DFT results

| Crystal | Case | Method | Remark | Result |
|---|---|---|---|---|
| bare Cu(111) surface | reaction Hf(NMe2)4 → C8H23HfN4* + H* (by C-H scission; Hf(NMe2)4 = tetrakis(dimethylamido)hafnium) at a full inhibitor layer of butyl(dimethylamino)dimethylsilane (bound by SiMe2(nBu)(NMe2) → SiC8H20N* + ½ H2; 1.3 per nm²), less one molecule per cell,, 1.48 nm² supercell | r2SCAN+rVV10 | not checked against measurements | transition-state energy referenced to the reactants at infinite separation -0.50 eV; barrier height measured from the adsorbed state 0.99 eV |
| SiOCH model surface of methylated a-SiO2 (2.8 Si-CH3/nm², 1.4 OH/nm²) | reaction O-H* + SiH2I2 → O-SiH2I* + HI at a full inhibitor layer of (dimethylamino)trimethylsilane (bound by SiMe3(NMe2) + H* → SiC3H9* + C2H7N; 0.7 per nm²), 1.45 nm² supercell | rev-vdW-DF2//r2SCAN+rVV10 | not checked against measurements; one patch of a glass that a learned potential made; the slab may have a lower form | transition-state energy referenced to the reactants at infinite separation 0.83 eV; barrier height measured from the adsorbed state 1.31 eV; shift of the transition-state energy by the inhibitor, inhibited less uninhibited surface, each at its best site 0.49 eV; energy of the adsorbed products relative to the separated reactants -0.08 eV; net reaction energy with reactants and products at infinite separation 0.14 eV |